Calculated properties

We ran r2SCAN on an O atom (bonded to 1 In and 2 Ga; 3.83 Å from the defect) at interstitial H (charge +1; as a hydroxyl; nearest metals Zn at 2.4 Å, In at 2.6 Å, Zn at 2.8 Å, Ga at 3.2 Å and Ga at 3.4 Å) in amorphous indium gallium zinc oxide with an atomic ratio of In:Ga:Zn = 3:2:1 (remark: such values missed their lab check; a learned potential made the glass; the sign means little, as η is near 1) and found that its electric quadrupole coupling constant C_Q of the O-17 nucleus is 4.19 MHz and its quadrupole asymmetry parameter η is 0.94.
We ran r2SCAN on an O atom (neighbours Ga at 1.87 Å (which has 4 O), Ga at 2.02 Å (3 O), In at 2.10 Å (5 O), In at 2.34 Å (6 O); 2.65 Å from the defect) at an O vacancy holding two H (charge 0; as two H on metals; the missing O was bonded to 2 Ga; nearest metals Ga at 1.7 Å, Ga at 1.9 Å, Ga at 2.6 Å, In at 3.4 Å and In at 3.5 Å) in In-Ga-O in the amorphous phase (In:Ga at. ratio 1:2) (remark: such values missed their lab check; a learned potential made the glass; includes a lasting rearrangement of the glass) and found that its electric quadrupole coupling constant C_Q of the O-17 nucleus is 3.12 MHz and its quadrupole asymmetry parameter η is 0.63.
When an O atom (bonded to 3 In and 1 Zn at 1.95 to 2.21 Å) in In-Zn-O in the amorphous phase (In:Zn at. ratio 1:1) (defect-free, quenched sample 6) is calculated with HSE06 on r2SCAN geometries (remark: such values missed their lab check; a learned potential made the glass), the electric quadrupole coupling constant C_Q of the O-17 nucleus is 1.87 MHz.
When an O atom (bonded to 2 Ga and 1 Zn; 2.60 Å from the defect) at interstitial H (charge -1; as a hydroxyl; nearest metals Zn at 2.4 Å, Ga at 2.4 Å, Ga at 2.4 Å, Zn at 2.5 Å and Ga at 2.6 Å) in amorphous Ga-Zn oxide (Ga:Zn = 2:1) is calculated with LAK on r2SCAN geometries (remark: such values missed their lab check; a learned potential made the glass; metals trap two of the electrons; includes a lasting rearrangement of the glass), the electric quadrupole coupling constant C_Q of the O-17 nucleus is 4.51 MHz.
When an O atom (bonded to 2 In and 1 Ga at 1.86 to 2.19 Å) in In-Ga-O in the amorphous phase (In:Ga at. ratio 1:1) (defect-free, quenched sample 6) is calculated with HSE06 on r2SCAN geometries (remark: such values missed their lab check; a learned potential made the glass), the electric quadrupole coupling constant C_Q of the O-17 nucleus is 4.03 MHz.
We ran HSE06 on r2SCAN geometries on an O atom (bonded to 1 Ga and 3 Zn; 3.41 Å from the defect) at an O vacancy (charge +2; the missing O was bonded to 3 Zn; nearest metals Zn at 2.1 Å, Zn at 2.7 Å, Zn at 2.7 Å, Ga at 3.2 Å and Zn at 3.3 Å) in Ga-Zn-O in the amorphous phase (Ga:Zn at. ratio 1:2) (remark: such values missed their lab check; a learned potential made the glass; includes a lasting rearrangement of the glass; the sign means little, as η is near 1) and found that its electric quadrupole coupling constant C_Q of the O-17 nucleus is -1.43 MHz.
We ran r2SCAN on an O atom (bonded to 3 Ga; 3.71 Å from the defect) at interstitial H (charge -1; as a hydroxyl; nearest metals Ga at 2.4 Å, Ga at 2.4 Å, Ga at 2.6 Å, Ga at 2.6 Å and Ga at 2.6 Å) in amorphous Ga2O3 (remark: such values missed their lab check; a learned potential made the glass; metals trap two of the electrons; includes a lasting rearrangement of the glass) and found that its electric quadrupole coupling constant C_Q of the O-17 nucleus is 5.41 MHz and its quadrupole asymmetry parameter η is 0.32.
We ran HSE06 on r2SCAN geometries on an O atom (bonded to 2 In, 1 Ga and 1 Zn; 2.55 Å from the defect) at an O vacancy holding one H (charge -1; as H on metal; the missing O was bonded to 1 In and 2 Ga; nearest metals Ga at 1.6 Å, In at 1.7 Å, Ga at 2.1 Å, In at 3.5 Å and In at 3.6 Å) in amorphous indium gallium zinc oxide with an atomic ratio of In:Ga:Zn = 4:1:1 (remark: such values missed their lab check; a learned potential made the glass; it may ionize in a larger cell; metals trap two of the electrons, and in HSE06 such forms are almost never as stable as charge +1) and found that its electric quadrupole coupling constant C_Q of the O-17 nucleus is 1.97 MHz.